DFT results

formula & symmetry & case & method & remark & result \\
\hline
LiBaGaP2 & I-4m2 & - & MACE-MPA-0 (machine-learned potential) & - & formation enthalpy -0.79 eV atom⁻¹ \\
TiSiC2 & P3m1 & Sc substituting for Ti (site 2 of 3), 1 in 9 & MACE-MPA-0 (machine-learned potential) & - & substitution energy 0.30 eV \\
thallium(I) iodide (001) surface & Fm-3m & 10.7 Å thick & PET-OMat-S (machine-learned potential) & - & surface energy 0.06 J/m2 \\
Y2AlSi2 & Immm & (100) surface, 8.1 Å film & DFT (LDA) & doubtful: it includes the strain energy of another functional's geometry & surface energy 1.70 J/m2 \\
Ir1 Si2 Ti1 (100) surface & Pmn2$_{1}$ & 3.9 Å thick & DFT-PBE & doubtful: it includes the strain energy of another functional's geometry & surface energy 1.56 J/m2 \\
Hf1 S3 Se1 Sn1 & Cm & 2D slab, 2-layer & DFT (LDA) & - & cleavage energy E$_{cl}$ 0.19 J/m2 \\
Al3 Co1 Cu1 & P3m1 & gold on the copper site, on 1 of 6 sublattice sites & DFT-PBEsol & - & unit-cell parameter a 4.052 Å; lattice constant c 4.941 Å; average nearest-neighbor distance at the 11-coordinate dopant site 2.645 Å; ΔV$_{atom}$/V$_{atom}$ 1.570 % \\
wurtzite cadmium selenide (11-20) surface & - & 8.6 Å thick & PBE+D3(BJ) & - & surface energy 0.43 J/m2 \\
ThCd2 & P6/mmm & (11-20) surface, 15.1 Å film & DFT-PBEsol & - & WF 4.00 eV \\
Si2GeSn & R3m & (11-20) surface, 6.1 Å film, hydrogen-capped & DFT (LDA) & - & ionisation energy 4.84 eV \\
As3 Ga2 In2 P1 (11-20) surface & R3m & 10.2 Å thick & DFT (r2SCAN) & - & CBM depth below vacuum 4.11 eV \\
In1 N3 Sc1 Y1 & - & (010)-oriented film, slab thickness of about 7 Å, indexed in the ordered cell, Y atoms nearest the surface replaced with Bi & DFT (LDA) & - & CBM depth below vacuum 3.45 eV \\
S4 V1 W1 & C2/m & - & optB88-vdW & doubtful: it includes the strain energy of another functional's geometry & formation enthalpy -1.05 eV atom⁻¹ \\
Si2 Ta1 Zr1 & R-3m & neutral interstitial hydrogen, 28-atom supercell, referenced to the pure elements & DFT (r2SCAN) & - & E$_{form}$ 0.58 eV \\
pyrite-type platinum diarsenide & - & iridium on the platinum site, on 1 of 8 sublattice sites & PET-OMat-S (machine-learned potential) & - & substitution energy 0.21 eV \\
Li2ZnGeO4 & C2/m & (010) surface, 4.4 Å film & rigid-ion Morse (force field) & - & surface energy 1.93 J/m2 \\